Formula; Symmetry; Case; Method; DFT-RPBE adsorption energy Ead of molecularly adsorbed N2 [eV]
trigonal Ga1 Ge2 Sr1(10-12); P-3m1, no. 164; -; RPBE; -0.10
orthorhombic B1 Co2 Gd1 Ni2(0 0 1); Cmm2, no. 35; -; RPBE; -0.57
HfTi4N4; C2/m; (31-2) surface; RPBE; -1.48
trigonal Al1 W2(01-11); P-3m1, no. 164; -; RPBE; -0.72